tetragonal MgYAu2 (space group No. 123), (110)-oriented surface, 4.8 Å film by MS0 -> vacuum work function 3.54 eV
tetragonal AgGaS2, iron replacing gallium, 1 in 8 by DFT-LDA (remark: doubtful: the result may have an error that comes from the set-up or the analysis) -> theoretical width of the largest electronic gap close to E_F 0.213 eV [experiment: undoped AgGaS2 (I-42d): band gap 2.64 eV (300 K, direct, absorption)]
tetragonal Cu5Zn2Al (space group No. 139) by GGA-PBEsol -> E_f -0.15 eV per atom
Pd7CuP2 (space group Fmmm), Au substituting for Pd (12-fold site), 1 in 21 by r²SCAN -> N(E) within ~0.4 eV of E_F 0.440 states/eV per atom
tetragonal YbRh2Si2 (space group No. 139), neutral silicon antisite on the rhodium site, 25-atom cell by OFR2 -> N(E) within ~0.4 eV of E_F 0.405 states/eV per atom
KCuO2 (space group Cmcm), (100) surface, 11.2 Å film by HSE -> surface formation energy 0.25 J/m²
monoclinic Y4AuAsSe2 (space group No. 10) by HSE12s -> N(E) within ~0.4 eV of E_F 0.472 states/eV per atom
tetragonal SnGeSi (space group No. 119), carbon replacing germanium, 10% C by r²SCAN -> cell length a 4.100 angstrom, lattice parameter c 17.51 angstrom, mean distance between the dopant and its 4 nearest neighbours 2.140 angstrom, relative variation of the volume per atom -4.113 %
D03 Fe3Al, gallium replacing iron (next to 8 Fe), 4.17% Ga by GGA-PBEsol -> N(E) within ~0.4 eV of E_F 1.020 states/eV per atom, spin polarization near the Fermi level -27.98 %, total magnetic moment per cell 42.93 μ_B, largest local magnetic moment (spin contribution) 2.429 μ_B
monoclinic Sn5SiGe4 (space group No. 8) by optB88-vdW -> N(E) within ~0.4 eV of E_F 0.114 states/eV per atom
Bi5SbS3Te6, neutral missing sulfur atom (site 1 of 3) in a sheet, 30-atom cell by r²SCAN+D3(BJ)-ATM (remark: doubtful: the cells may differ in a second way, such as a distortion that only some of them made, so their differences needn't come from the stated change) -> CBM depth below vacuum 4.13 eV
LaY5Ni4Au4 (space group P1) by HSE -> N(E) within ~0.4 eV of E_F 0.500 states/eV per atom, energy of mixing ΔE_mix (reference states: La3Ni2Au2 and Y3Ni2Au2, both in space group C2/m) 8.445 meV per atom
orthorhombic Sc2S2Te (space group No. 71), (010)-oriented surface, 7.6 Å film by EV93 -> ionization potential 5.04 eV
orthorhombic CaMgSb2 (space group No. 59), (100)-oriented surface, 8.7 Å film by HSE -> ionization potential 4.00 eV
rhombohedral Ti3AgS6 (space group No. 148), (11-20)-oriented surface, 8.8 Å film by r²SCAN -> vacuum work function 5.35 eV
monoclinic Zr3TaSe7Te (space group No. 8), freestanding sheet, 2 layers by r²SCAN+D3(BJ) -> N(E) within ~0.2 eV of E_F 0.323 states/eV per atom
Na2CdSnBr6 (space group R3), neutral Br interstitial, 30-atom cell, from the pure elements by LAK (remark: doubtful: it includes the strain energy of another functional's geometry) -> defect formation enthalpy ΔH_f 0.37 eV
trigonal Y3Ir2NiAl3 (space group No. 157) by HSE -> N(E) within ~0.4 eV of E_F 0.491 states/eV per atom
wurtzite-stannite Cu2CdGeSe4, (010)-oriented surface, 13.7 Å film by HSE -> surface formation energy 0.54 J/m²
IrGeSe (space group P21) by OFR2 -> electron effective mass m* 1.19 m_e
rhombohedral Hf3ZrCN2 (space group No. 160), (11-20)-oriented surface, 8.0 Å film by TASK -> vacuum work function 2.91 eV
MnZnTi2O6 (space group R3), Al substituting for Zn, 1 in 4 by optPBE-vdW -> total magnetic moment per cell 19 μ_B, largest local magnetic moment (spin contribution) 4.294 μ_B
orthorhombic W3MoRu12 (space group No. 25), neutral ruthenium antisite on the tungsten site (site 1 of 3), 32-atom cell, from the pure elements by optPBE-vdW (remark: doubtful: it includes the strain energy of another functional's geometry) -> defect formation enthalpy ΔH_f -0.04 eV
Li4TeO5 (space group P-1), Pb substituting for Li (site 2 of 5), 1 in 16 by BLYP (remark: doubtful: it includes the strain energy of another functional's geometry) -> ΔE_sub 3.99 eV